DFT results

compound, space group, case, functional, result
trigonal Nb3RuN4, "P3m1, No. 156", -0.75% biaxial strain in the (0001) plane, PBEsol, density of electronic states g(E) within roughly 0.2 eV on either side of the Fermi level 0.421 states/eV per atom; strain energy per atom 1.677 meV atom⁻¹; average in-plane stress (tensile positive) -3.248 GPa
rhombohedral ordered Hf0.6Zr0.4C, "R-3m, No. 166", +5.4% shear strain between [0001] and [1-100], r²SCAN, density of electronic states g(E) within roughly 0.2 eV on either side of the Fermi level 0.121 states/eV per atom
rhombohedral Mg4CePtAg2, "R-3m, No. 166", -, PBE, density of electronic states g(E) within roughly 0.2 eV on either side of the Fermi level 1.552 states/eV per atom; spin polarization near EF 63.81 %; maximum local spin moment 0.873 μ_B
hexagonal Pd6Ge2Si, "P-6, No. 174", +1.5% biaxial strain in the (0001) plane, revPBE, density of electronic states g(E) within roughly 0.2 eV on either side of the Fermi level 0.217 states/eV per atom
cubic IrNiSi, "F-43m, No. 216", -, PBE, density of electronic states g(E) within roughly 0.2 eV on either side of the Fermi level 0.882 states/eV per atom; average band velocity magnitude at EF 3.367 10⁵ m/s
tetragonal perovskite CsAgF3, -, +3% biaxial strain in the (001) plane, PBE, density of electronic states g(E) within roughly 0.2 eV on either side of the Fermi level 0.203 states/eV per atom; strain energy per atom 1.728 meV atom⁻¹; average in-plane stress (tensile positive) 0.754 GPa
Ti2CN, R-3m, -, PW91, density of electronic states g(E) within roughly 0.2 eV on either side of the Fermi level 0.339 states/eV per atom; average band velocity magnitude at EF 5.866 10⁵ m/s
Mg, I4/mmm, -, LDA, density of electronic states g(E) within roughly 0.2 eV on either side of the Fermi level 0.425 states/eV per atom; stiffness matrix element C11 32.73 GPa; stiffness matrix element C12 43.37 GPa; stiffness matrix element C13 36.90 GPa; stiffness matrix element C33 52.20 GPa; stiffness matrix element C44 32.28 GPa